DFT-r2SCAN gives WRuCoNi (Pmmm) a lattice constant a of 3.636 Å, a unit-cell edge length b of 3.681 Å, a c-axis lattice parameter of 3.733 Å, a D_calc of 13.38 g cm⁻³, an average nearest-neighbor distance ⟨dNN⟩ of 2.587 Å and a shortest Ni–neighbor distance in the first coordination shell of 2.587 Å. DFT-r2SCAN gives BeZnSe2 (P-4m2) (-1% uniaxial strain along [001]) a lattice constant a of 3.827 Å, a c-axis lattice parameter of 5.411 Å, a D_calc of 4.867 g cm⁻³, an average nearest-neighbor distance ⟨dNN⟩ of 2.307 Å, a shortest Zn–neighbor distance in the first coordination shell of 2.425 Å and a first-shell Zn bond distance (max.) of 2.425 Å. DFT-r2SCAN gives tetragonal CuAuSn (I4/mmm, #139) (+1.5% isotropic strain within the (001) plane) a lattice constant a of 4.181 Å, a c-axis lattice parameter of 12.58 Å, a D_calc of 11.45 g cm⁻³, an average nearest-neighbor distance ⟨dNN⟩ of 2.682 Å, a shortest Cu–neighbor distance in the first coordination shell of 2.653 Å and a first-shell Cu bond distance (max.) of 2.957 Å. rVV10 predicts that AsSeCl (C2/m) (at 2 GPa) has a lattice constant a of 12.14 Å, a unit-cell edge length b of 3.741 Å, a c-axis lattice parameter of 6.451 Å, a D_calc of 4.386 g cm⁻³, an average nearest-neighbor distance ⟨dNN⟩ of 2.649 Å and a shortest Se–neighbor distance in the first coordination shell of 2.581 Å.